First-principles data

compound	theory	remark	thermochemical threshold at 0 K [eV]
gas-phase ion-pair dissociation e⁻ + TeF6 → TeF5⁺ + F⁻ + e⁻	CCSD(T)//ωB97X-D3(BJ)	not checked against measurements	11.65
gas-phase dissociative ionization e⁻ + TeCl(OtBu) → TeCl + OtBu⁺ (rearranged) + 2 e⁻	CCSD(T)//ωB97X-D3(BJ)	not checked against measurements	8.35